compound, space group, theory, result
TiNbSbO6, P-1, r2SCAN, energy above the hull (EAH) 7 meV per atom; cohesive energy of the solid 6.05 eV atom⁻¹; mass per unit volume 5.37 g/cm3; energy of formation including the spin-orbit interaction -2.633 eV atom⁻¹
Nb4VMo5, P4/mmm, r2SCAN, formation energy from the elements -0.11 eV atom⁻¹
Nb2Ir2GaBi, I-42d, HSE06, calculated Eg^dir 1.10 eV; calculated SOC-corrected band gap 1.09 eV; calculated spin-orbit-corrected direct band-gap energy 1.11 eV
Hf4C2SeS, P-6m2, r2SCAN, bare intraband plasma frequency ħω_p 3.22 eV; lowest bare plasma energy over all polarisations 2.41 eV; lowest plasmon frequency 21.35 eV; Q_LSP (−ε′/ε″) at 633 nm 0.24; solar energy absorption of an opaque layer 47 %; visible transmittance T_vis at a film thickness of 10 nm 39 %
ScMg2Bi, P4/mmm, r2SCAN, shear modulus of elasticity 19.1 GPa; Young's modulus (Y) 50.8 GPa; ν 0.33; mass per unit volume 5.39 g/cm3; bulk modulus 47.3 GPa; universal elastic anisotropy (AU) 0.57
TlBrCl4, C2/c, r2SCAN+rVV10 shifted to the HSE06 gap, n(0) 1.98; clamped-ion dielectric permittivity ε(∞) 3.92; n(589 nm) 2.09; long-wavelength refractive-index anisotropy 0.468; Δn(589 nm) 0.547; photon energy hν at the 1 per micron onset of direct absorption 2.98 eV
YSc5Al4, P4/mmm, r2SCAN, net magnetization 0.07 Bohr magnetons per atom
In2SbP, I-42d, r2SCAN+rVV10 shifted to the HSE06 gap, "n(E ⊥ c) at 589 nm 4.15; n (E ∥ c, λ = 589 nm) 4.23"